First-principles data

Within r2SCAN, InGa2P3 (I-4m2) is found to have a lowest optical phonon at the zone centre (negative if imaginary) of 71.68 cm⁻¹, a mean lattice thermal conductivity at 300 K of 51.39 W/(m K), a lattice thermal conductivity across the c axis at 300 K of 57.99 W/(m K) and a mean lattice thermal conductivity at 300 K with a single isotope of each element of 53.70 W/(m K).